formula, system, functional, remark, "core-level F 1s binding energy (from the vacuum level of the adsorbate-free surface, calibrated to one measured line) [eV]"
fluorinated m-HfO2(-111) at a coverage of 18.3 F atoms nm⁻², "F atom (in a molecule with no bond to the surface; bonded to Cl; F-Cl 1.60 Å) of intact adsorbed ClF3, coverage 0.76 per nm²", r2SCAN ΔSCF on r2SCAN+rVV10 geometries, "its lab check passed, but had no case like this; the surface is metastable, as it has a lower form; partly dissociated, with a bond stretched by over 18%; a bond of the surface opens; less sure, as electrons probably drifted into a level that the hole pulls down", 694.54